A vacancy on the hafnium sublattice (V$_{\mathrm{Hf}}$) in HfZrO$_{4}$ (HZO) in Pc, #7 (polar orthorhombic phase, Hf and Zr in alternate (001) planes, charge -4, atom: Zr with 7 O at 1.96 to 2.43 Å, 3.6 Å from the defect) was studied in r2SCAN, where its Bader charge of Zr (ground state) equals 2.63 e and its change in the Bader charge of Zr (from the perfect crystal) equals -0.04 e.
Within HSE06 on r2SCAN geometries, interstitial H (charge 0; as a hydroxyl; nearest metals Ga at 2.1 Å, Ga at 2.4 Å, Zn at 2.4 Å, Ga at 2.6 Å and Ga at 3.3 Å) in amorphous phase of In-Ga-Zn-O with 1:4:1 cation stoichiometry (remark: not checked against measurements; a learned potential made the glass; it may ionize in a larger cell; this form is never the stable one in HSE06) is found to have a standard deviation of the whole ESR pattern from In, Ga and H hyperfine splittings of 86.6 mT, a standard deviation of the whole ESR pattern from In, Ga and H hyperfine splittings (without the nucleus that adds most) of 6.3 mT and a participation ratio of the spin (as a share of a cell of about 170 atoms) of 0.028.
Within r2SCAN+rVV10 on r2SCAN geometries, an extra In atom in low-density amorphous SiO$_{2}$ (E$_{F}$ − E$_{VBM}$ = E$_{g}$/2) (remark: not checked against measurements; the glass is a bond-switching model) is found to have a most stable charge state of 1 e.
Within ωB97M-V//PBE0-D3(BJ), the gas-phase reaction MoOF → MoF + O (remark: not checked against measurements) is found to have a reaction enthalpy at 298 K of 615.0 kJ/mol.